Ho2Fe3Si5 (space group P4/mnc) was studied in DFT (r2SCAN), where its distance between the nearest iron and silicon atoms equals 2.30 angstrom and its distance between the nearest holmium and silicon atoms equals 2.74 angstrom.

Within DFT (r2SCAN), MgHf5Zn6 (space group Immm, no. 71) is found to have a lightness (L*) of 79, a CIELAB red-green coordinate a* of -1, a yellowness (b*) of 0.00 and a CIELAB chroma C* of 1.

praseodymium monoarsenide (space group Fm-3m, no. 225) was studied in r2SCAN+rVV10, where its unscreened plasma frequency equals 1.88 eV, its Fermi-surface rms average of vF equals 6.62 ×10⁵ m/s and its ρ·λ equals 93.4 ×10⁻¹⁶ Ω m².

La8PdGe2 (space group C2/m, no. 12) was studied in DFT (r2SCAN), where its orbital-resolved DOS at EF for La 5d (eV⁻¹ per La atom) equals 0.98, its orbital-resolved DOS at EF for La 4f (eV⁻¹ per La atom) equals 0.11, its orbital-resolved DOS at EF for Pd 4d (eV⁻¹ per Pd atom) equals 0.15, its orbital-resolved DOS at EF for Ge 4s (eV⁻¹ per Ge atom) equals 0.025 and its orbital-resolved DOS at EF for Ge 4p (eV⁻¹ per Ge atom) equals 0.22.

The Mössbauer hyperfine parameters of 193Ir in Ir2Cu2Zn5 (space group P-1, no. 2) was studied in DFT (r2SCAN), where its Ir Mössbauer isomer shift with respect to iridium metal equals -0.54 mm/s.

Within DFT (r2SCAN), Y11Mg9Cu4 (space group Cmmm, no. 65) is found to have an yttrium 4d occupation number per atom of 2.4, a centre of gravity of the occupied Y 4d states with respect to the Fermi energy of -1.31 eV, a copper 3d occupation number per atom of 9.7 and a centre of gravity of the occupied Cu 3d states with respect to the Fermi energy of -3.37 eV.

Within r2SCAN+rVV10, Sr2LaPaBi4 (space group P2/m, no. 10) is found to have a CBM effective mass of 5.60 mₑ.

Within DFT (r2SCAN), Sc2HfZn6 (space group P6/mmm, no. 191) is found to have a d ln M/d ln V of 2.11 and a modulus of hydrostatic compression of 95.6 GPa.